First-principles data

## Sb4Se3Te3 (space group No. 1), O_i⁰ defect, cell size N_atoms = 30
GGA-PBE results
largest displacement of a host atom: 0.637 angstrom

## GaBSb2 (space group No. 115), B_i⁰ defect, cell size N_atoms = 64
GGA-PBE results
largest displacement of a host atom: 0.777 angstrom

## AuBiTe4 (space group P2/m), neutral Te vacancy (3-fold site), 24-atom cell
GGA-PBEsol results
largest displacement of a host atom: 0.691 angstrom

## MgCdTe2 (space group No. 156), Mg_i⁰ defect, cell size N_atoms = 36
GGA-PBEsol results
largest displacement of a host atom: 2.861 angstrom